Q: What does r2SCAN+rVV10 give for K5CuSb2 in R-3m?
A: The vibrational free energy at 50 K is 16 meV per atom, the vibrational free energy at 100 K is 8 meV per atom, the vibrational free energy at 200 K is -24 meV per atom, the vibrational free energy at 298 K is -68 meV per atom, the vibrational free energy at 600 K is -247 meV per atom and the vibrational free energy at 1000 K is -545 meV per atom.

Q: What does r2SCAN+rVV10 give for monoclinic CdAg2SiTe3S in Cm, #8?
A: The vibrational free energy at 50 K is 25 meV per atom, the vibrational free energy at 100 K is 17 meV per atom, the vibrational free energy at 200 K is -11 meV per atom, the vibrational free energy at 298 K is -51 meV per atom, the vibrational free energy at 600 K is -214 meV per atom and the vibrational free energy at 1000 K is -490 meV per atom.

Q: What does r2SCAN+U give for orthorhombic Fe2K3O4 in Fdd2, #43?
A: The vibrational free energy at 50 K is 47 meV per atom, the vibrational free energy at 100 K is 45 meV per atom, the vibrational free energy at 200 K is 31 meV per atom, the vibrational free energy at 298 K is 8 meV per atom, the vibrational free energy at 600 K is -102 meV per atom and the vibrational free energy at 1000 K is -306 meV per atom.

Q: What does r2SCAN+rVV10 give for triclinic Cd(CH4N2S)2(SCN)2·2H2O in P-1, #2?
A: The vibrational free energy at 50 K is 186 meV per atom, the vibrational free energy at 100 K is 184 meV per atom, the vibrational free energy at 200 K is 175 meV per atom, the vibrational free energy at 298 K is 160 meV per atom, the vibrational free energy at 600 K is 92 meV per atom and the vibrational free energy at 1000 K is -41 meV per atom.

Task: estimate the r²SCAN result for tetragonal BiMgCa2N in P4/mmm, #123.
Answer: vibrational free energy at 50 K 38 meV per atom, vibrational free energy at 100 K 35 meV per atom, vibrational free energy at 200 K 18 meV per atom, vibrational free energy at 298 K -8 meV per atom, vibrational free energy at 600 K -132 meV per atom and vibrational free energy at 1000 K -354 meV per atom

Q: What does r²SCAN give for cubic Sn4Ir4Sr3 in I-43m, #217?
A: The vibrational free energy at 50 K is 22 meV per atom, the vibrational free energy at 100 K is 16 meV per atom, the vibrational free energy at 200 K is -10 meV per atom, the vibrational free energy at 298 K is -47 meV per atom, the vibrational free energy at 600 K is -206 meV per atom and the vibrational free energy at 1000 K is -476 meV per atom.

Task: estimate the r²SCAN result for monoclinic NbO2F in Cc, #9.
Answer: vibrational free energy at 50 K 63 meV per atom, vibrational free energy at 100 K 62 meV per atom, vibrational free energy at 200 K 51 meV per atom, vibrational free energy at 298 K 33 meV per atom, vibrational free energy at 600 K -60 meV per atom and vibrational free energy at 1000 K -239 meV per atom

Task: estimate the r²SCAN result for RbHSO4 in P21/c.
Answer: vibrational free energy at 50 K 114 meV per atom, vibrational free energy at 100 K 111 meV per atom, vibrational free energy at 200 K 97 meV per atom, vibrational free energy at 298 K 77 meV per atom, vibrational free energy at 600 K -14 meV per atom and vibrational free energy at 1000 K -182 meV per atom